First-principles data

At the HSE level, In on Sn's site next to In on Sn's site in rutile SnO2 [P42/mnm] (charge -1, spin 1/2, about Cs symmetry, nucleus: Sn with 6 O at 2.05 to 2.08 Å, 4.76 Å from the atom with the most spin, mean of 2 alike) shows a site spin magnetisation (Voronoi-cell integration) of 0.000 electrons and an integrated d spin density inside the atomic PAW sphere of 0.001 electrons.

At the r2SCAN on HSE06 geometries level, Si-site Fe in zinc blende SiGe (an ordered alloy, charge -2, spin 2, about Td symmetry, nucleus: Ge with 4 Si at 2.39 to 2.40 Å, 6.06 Å from the atom with the most spin, mean of 12 alike) shows a site spin magnetisation (Voronoi-cell integration) of 0.016 electrons.

According to DD-PBE0 on HSE06 geometries, Cl on C's site next to Ga on Si's site in 4H-SiC [P63mc] (4H polytype, charge -1, spin 1/2, on the hexagonal site of C and the hexagonal site of Si, about C1 symmetry, nucleus: Si with 4 C at 1.89 Å and 1 Si at 2.63 Å, 2.63 Å from the atom with the most spin) has a site spin magnetisation (Voronoi-cell integration) of 0.059 electrons.

At the r2SCAN on HSE06 geometries level, Zr-site Ca paired with Zr-site Ta in baddeleyite (zirconium dioxide) (charge -2, spin 1/2, about C1 symmetry, nucleus: Ta with 7 O at 1.97 to 2.25 Å, part of the defect and with the most spin) shows a site spin magnetisation (Voronoi-cell integration) of 0.572 electrons.

According to HSE, a substitutional Au dopant paired with the vanadium interstitial in silicon (charge -1, spin 3/2, about C3v symmetry, nucleus: V with 9 Si at 2.49 to 2.72 Å and 1 Au at 2.61 Å, part of the defect and with the most spin) (remark: sensitive to the k-mesh) has a site spin magnetisation (Voronoi-cell integration) of 2.476 electrons, a PAW-sphere s spin population of the atom of 0.028 electrons, a p-orbital spin population in the atom's PAW sphere of 0.028 electrons and an integrated d spin density inside the atomic PAW sphere of 2.223 electrons.

At the DD-PBE0 on HSE06 geometries level, F on O's site next to W on Hf's site in HfZrO4 [Pc] (polar orthorhombic phase, Hf and Zr in alternate (001) planes, charge +1, spin 1, on the O site with 2 Hf and 1 Zr at a mean 2.11 Å, about C1 symmetry, nucleus: Zr with 7 O at 2.03 to 2.29 Å, 3.38 Å from the atom with the most spin) shows a site spin magnetisation (Voronoi-cell integration) of 0.005 electrons.

At the DD-PBE0 on HSE06 geometries level, N on O's site next to Y on Hf's site in monoclinic HfO2 [P21/c] (charge +3, spin 1/2, on the O site with 3 Hf at a mean 2.08 Å, about C1 symmetry, nucleus: Hf with 7 O at 2.03 to 2.49 Å, 3.41 Å from the atom with the most spin) shows a site spin magnetisation (Voronoi-cell integration) of 0.006 electrons.

At the r2SCAN on HSE06 geometries level, B-site Cr in cubic boron nitride [F-43m] (charge -1, spin 2, about Cs symmetry, nucleus: Cr with 4 N at 1.84 to 1.87 Å, part of the defect and with the most spin) shows a site spin magnetisation (Voronoi-cell integration) of 3.149 electrons.

At the DD-PBE0 on HSE06 geometries level, Al-site B paired with Al-site Sc in aluminum nitride (charge +1, spin 1/2, about Cs symmetry, nucleus: Sc with 4 N at 2.03 to 2.12 Å, part of the defect, 3.01 Å from the atom with the most spin) shows a site spin magnetisation (Voronoi-cell integration) of -0.001 electrons.

According to r2SCAN on HSE06 geometries, Ti-site Mo in rutile titanium dioxide (charge +1, spin 1/2, about Cs symmetry, nucleus: Ti with 6 O at 1.94 to 2.01 Å, 3.6 Å from the atom with the most spin, mean of 2 alike) (remark: its structure isn't quite that of the measured centre) has a site spin magnetisation (Voronoi-cell integration) of 0.017 electrons.

According to DD-PBE0 on HSE06 geometries, Si-site C paired with Si-site Hf in low quartz (silica) (charge +1, spin 1/2, about C1 symmetry, nucleus: Si with 4 O at 1.61 to 1.62 Å, 3.94 Å from the atom with the most spin) has a site spin magnetisation (Voronoi-cell integration) of 0.000 electrons.

At the r2SCAN on HSE06 geometries level, O-site N paired with a Si-on-Hf antisite in hafnon (hafnium silicate) (charge -2, spin 1/2, about C1 symmetry, nucleus: Si with 1 N at 1.68 Å and 2 O at 1.77 to 1.79 Å, part of the defect and with the most spin) shows a site spin magnetisation (Voronoi-cell integration) of 0.627 electrons.

According to HSE, O-site F paired with La-site Zr in hexagonal lanthana [P-3m1] (charge -1, spin 1/2, on the O site with 6 La at a mean 2.73 Å, about C1 symmetry, nucleus: F with 5 La at 2.61 to 2.93 Å and 2 O at 2.94 to 2.98 Å, part of the defect, 2.77 Å from the atom with the most spin) (remark: the cell is far too small for this state) has a site spin magnetisation (Voronoi-cell integration) of 0.001 electrons.

At the r2SCAN on HSE06 geometries level, the In–vacancy pair in germanium (at the measured lattice, charge -2, spin 1/2, about C2h symmetry, nucleus: Ge with 4 Ge at 2.45 to 2.48 Å, 4.16 Å from the atom with the most spin, mean of 4 alike) (remark: probably depends on the cell's size; sensitive to the k-mesh) shows a site spin magnetisation (Voronoi-cell integration) of 0.011 electrons.

At the DD-PBE0 on HSE06 geometries level, Al-site Ni in sapphire (aluminum oxide) (charge -2, spin 1/2, about C1 symmetry, nucleus: Al with 6 O at 1.81 to 2.07 Å, 2.76 Å from the atom with the most spin) shows a site spin magnetisation (Voronoi-cell integration) of -0.001 electrons.

At the HSE level, a substitutional Cr dopant in cubic carbon [Fd-3m] (charge 0, spin 1, about Td symmetry, nucleus: Cr with 12 C at 1.78 to 2.57 Å, part of the defect and with the most spin) shows a site spin magnetisation (Voronoi-cell integration) of 1.977 electrons, a PAW-sphere s spin population of the atom of 0.016 electrons, a p-orbital spin population in the atom's PAW sphere of -0.016 electrons and an integrated d spin density inside the atomic PAW sphere of 2.010 electrons.